Compound  Symmetry  Case  Theory  Remark  Result
one Zr atom on free-standing graphene with a single C vacancy  -  where it lands, in a periodic sheet of 71 atoms  r²SCAN+rVV10  -  work function (on the atom's side) 3.33 eV
pseudomorphic Mo film on Al(111)  -  1 ML film  r²SCAN+rVV10  -  work function 5.50 eV; shortest distance from the first layer to substrate Al 2.70 Å; magnitude of the top layer's Hirshfeld spin moment per atom 0.00 μB; top layer's d-band centre relative to the Fermi level -0.01 eV
Ru(0001) slab, initially bare, with H surface coverage of 5.3 atoms per square nanometre  -  surface area of 0.76 nm² per cell  r²SCAN+rVV10  this method missed its lab check on level shifts  work function 5.11 eV; change in work function from the unmodified surface 0.04 eV
pseudomorphic Pd film on Ag(110)  -  θ = 2 ML  r²SCAN+rVV10  -  work function 5.03 eV; shortest distance from the first layer to substrate Ag 2.87 Å; Bader charge per atom of the first layer -0.10 e; magnitude of the top layer's Hirshfeld spin moment per atom 0.00 μB; top layer's d-band centre relative to the Fermi level -1.52 eV
pseudomorphically strained Cu thin film on an adsorbate-free TaC(100) substrate  -  1 ML film  r²SCAN+rVV10  -  work function 4.59 eV; shortest distance from the first layer to substrate C 1.90 Å; Bader charge per atom of the first layer 0.02 e; magnitude of the top layer's Hirshfeld spin moment per atom 0.00 μB; top layer's d-band centre relative to the Fermi level -2.66 eV
AlCl adlayer on the Al/Rh-terminated RhAl(110) surface  -  in-plane cell area 1.01 nm²  rev-vdW-DF2  -  work function (4.9 per nm²) 5.34 eV; mean Bader charge per adsorbate (4.9 per nm²) 0.95 e; work function (5.9 per nm²) 4.82 eV; mean Bader charge per adsorbate (5.9 per nm²) 0.93 e; work function (6.9 per nm²) 4.63 eV; mean Bader charge per adsorbate (6.9 per nm²) 0.89 e
cubic W (tungsten)  #229  unsupported (100) film with a thickness of 1.75 nm, made, 11-layer slab  DFT-r2SCAN  this method missed its lab check on elements' work functions  work function 4.04 eV
an adlayer of Cp on Sc/Si-terminated ScSi(010) (axes c < a < b)  -  1.16 nm² cell  rev-vdW-DF2  -  work function (0.9 per nm²) 3.23 eV; mean Bader charge per adsorbate (0.9 per nm²) -0.72 e; work function (1.7 per nm²) 3.48 eV; mean Bader charge per adsorbate (1.7 per nm²) -0.71 e; work function (2.6 per nm²) 3.63 eV; mean Bader charge per adsorbate (2.6 per nm²) -0.71 e
an adlayer of N(CH3)2 on Si/Ti-terminated C54-TiSi2(131) (axes a < b < c)  -  1.11 nm² cell  rev-vdW-DF2  a forced packing, past saturation  work function (6.3 per nm²) 3.04 eV; mean Bader charge per adsorbate (6.3 per nm²) -0.69 e
NO adlayer on the N/Ti-terminated TiN(100) surface  -  in-plane cell area 1.07 nm²  rev-vdW-DF2  -  work function (9.3 per nm²) 5.74 eV; mean Bader charge per adsorbate (9.3 per nm²) -0.39 e; work function (11.2 per nm²) 5.90 eV; mean Bader charge per adsorbate (11.2 per nm²) -0.38 e; work function (15.8 per nm²) 6.17 eV; mean Bader charge per adsorbate (15.8 per nm²) -0.36 e
one Fe atom on free-standing pristine graphene  -  where it lands, in a periodic sheet of 72 atoms  r²SCAN+rVV10  -  work function (on the atom's side) 4.24 eV
Si-terminated NiSi2(111) with an adlayer of CHC  -  in-plane cell area 1.15 nm²  rev-vdW-DF2  the surface itself rearranges; at best metastable in rev-vdW-DF2; lies above a mixture of thinner and denser layers in rev-vdW-DF2  work function (11.3 per nm²) 3.48 eV; mean Bader charge per adsorbate (11.3 per nm²) -1.28 e
pseudomorphically strained Mo thin film on an adsorbate-free TaC(100) substrate  -  θ = 3 ML  r²SCAN+rVV10  -  work function 3.88 eV; shortest distance from the first layer to substrate C 2.08 Å; Bader charge per atom of the first layer 0.17 e; magnitude of the top layer's Hirshfeld spin moment per atom 1.11 μB; top layer's d-band centre relative to the Fermi level -0.15 eV
pseudomorphic Zn film on Rh(110)  -  θ = 2 ML  r²SCAN+rVV10  the slab's magnetism may be an artefact  work function 4.63 eV; shortest distance from the first layer to substrate Rh 2.64 Å; Bader charge per atom of the first layer 0.25 e; magnitude of the top layer's Hirshfeld spin moment per atom 0.01 μB
pseudomorphic Nb on Pt(111)  -  2 monolayers  r²SCAN+rVV10  the slab's magnetism may be an artefact  work function 5.08 eV; shortest distance from the first layer to substrate Pt 2.75 Å; Bader charge per atom of the first layer 0.52 e; magnitude of the top layer's Hirshfeld spin moment per atom 0.00 μB; top layer's d-band centre relative to the Fermi level 0.86 eV
iridium adatoms on the (211) face of iridium  -  in-plane cell area 1.09 nm²  rev-vdW-DF2  -  work function (0.9 per nm²) 5.41 eV; mean Bader charge per adsorbate (0.9 per nm²) -0.06 e; work function (5.5 per nm²) 5.53 eV; mean Bader charge per adsorbate (5.5 per nm²) -0.09 e; work function (11.0 per nm²) 5.53 eV; mean Bader charge per adsorbate (11.0 per nm²) -0.05 e
an adlayer of atomic O on Si-terminated PtSi(011) (axes b < a < c)  -  1.58 nm² cell  rev-vdW-DF2  the surface itself rearranges; lies above a mixture of thinner and denser layers in rev-vdW-DF2  work function (2.5 per nm²) 6.44 eV; mean Bader charge per adsorbate (2.5 per nm²) -1.40 e
one Pd atom on free-standing graphene with a six-atom hole (one ring)  -  where it lands, in a periodic sheet of 66 atoms  r²SCAN+rVV10  -  work function (on the atom's side) 4.99 eV
CHC on Si-terminated t-WSi2(112)  -  in-plane cell area 1.24 nm²  rev-vdW-DF2  the surface itself rearranges  work function (6.4 per nm²) 3.94 eV; mean Bader charge per adsorbate (6.4 per nm²) -2.23 e; work function (8.0 per nm²) 4.14 eV; mean Bader charge per adsorbate (8.0 per nm²) -1.85 e; work function (8.8 per nm²) 3.90 eV; mean Bader charge per adsorbate (8.8 per nm²) -1.87 e
cubic Co (cobalt)  #225  unsupported (110) film with a thickness of 0.73 nm, made, 6-layer slab  RPBE on rescaled PBEsol geometries  this method missed its lab check on elements' work functions  work function 4.17 eV
Al(110) slab, initially bare, with N surface coverage of 17.8 atoms per square nanometre  -  surface area of 0.90 nm² per cell  r²SCAN+rVV10  a rebuilt layer, which a real surface needn't reach; this method missed its lab check on level shifts  work function 3.33 eV; change in work function from the unmodified surface -0.85 eV
an adlayer of NH2 on Ni(111)  -  0.85 nm² cell  rev-vdW-DF2  -  work function (9.4 per nm²) 3.12 eV; mean Bader charge per adsorbate (9.4 per nm²) -0.42 e
Si-terminated Mo3Si(110) with an adlayer of N(CH3)2  -  in-plane cell area 1.35 nm²  rev-vdW-DF2  -  work function (5.2 per nm²) 3.42 eV; mean Bader charge per adsorbate (5.2 per nm²) -0.73 e; work function (5.9 per nm²) 3.57 eV; mean Bader charge per adsorbate (5.9 per nm²) -0.73 e
epitaxial Pb film lattice-matched in plane to single-layer WSe2  -  θ = 2 ML  r²SCAN+rVV10  -  work function 3.60 eV; shortest distance from the first layer to substrate Se 3.80 Å; Bader charge per atom of the first layer 0.06 e; magnitude of the top layer's Hirshfeld spin moment per atom 0.00 μB
rhodium (211) surface with adsorbed NH  -  in-plane cell area 1.07 nm²  rev-vdW-DF2  -  work function (13.1 per nm²) 3.39 eV; mean Bader charge per adsorbate (13.1 per nm²) -0.54 e; work function (15.0 per nm²) 3.50 eV; mean Bader charge per adsorbate (15.0 per nm²) -0.51 e; work function (16.9 per nm²) 3.53 eV; mean Bader charge per adsorbate (16.9 per nm²) -0.49 e
pseudomorphic Os overlayer on bare WC(0001)-W  -  θ = 3 ML  r²SCAN+rVV10  -  work function 5.18 eV; shortest distance from the first layer to substrate W 2.76 Å; Bader charge per atom of the first layer -0.37 e; magnitude of the top layer's Hirshfeld spin moment per atom 0.00 μB; top layer's d-band centre relative to the Fermi level -1.61 eV
CH3O adlayer on the Co/Si-terminated CoSi(100) surface  -  in-plane cell area 1.17 nm²  rev-vdW-DF2  the surface itself rearranges  work function (6.8 per nm²) 3.41 eV; mean Bader charge per adsorbate (6.8 per nm²) -0.78 e
Os  P63/mmc  free-standing 0.71 nm thick (10-10) film, 6 atomic layers, both faces Os-terminated and cut 0.79 Å above the next layer  PBEsol on rescaled r²SCAN geometries  this method missed its lab check on elements' work functions  work function 5.31 eV
pseudomorphic Cu film on Rh(111)  -  1 ML film  r²SCAN+rVV10  the slab's magnetism may be an artefact  work function 4.81 eV; shortest distance from the first layer to substrate Rh 2.59 Å; Bader charge per atom of the first layer 0.06 e; magnitude of the top layer's Hirshfeld spin moment per atom 0.00 μB; top layer's d-band centre relative to the Fermi level -2.18 eV
one Mn atom on free-standing graphene with a Stone-Wales defect  -  where it lands, in a periodic sheet of 72 atoms  r²SCAN+rVV10  -  work function (on the atom's side) 4.35 eV
NH2 adlayer/HfSi(210) (Si-terminated, b < c < a)  -  in-plane cell area 1.07 nm²  rev-vdW-DF2  -  work function (0.9 per nm²) 4.15 eV; mean Bader charge per adsorbate (0.9 per nm²) -0.62 e; work function (3.7 per nm²) 3.46 eV; mean Bader charge per adsorbate (3.7 per nm²) -0.63 e; work function (5.6 per nm²) 3.46 eV; mean Bader charge per adsorbate (5.6 per nm²) -0.61 e
pseudomorphic Au film on V(100)  -  θ = 3 ML  r²SCAN+rVV10  the slab's magnetism may be an artefact  work function 5.12 eV; shortest distance from the first layer to substrate V 2.69 Å; Bader charge per atom of the first layer -0.59 e; magnitude of the top layer's Hirshfeld spin moment per atom 0.00 μB; top layer's d-band centre relative to the Fermi level -3.47 eV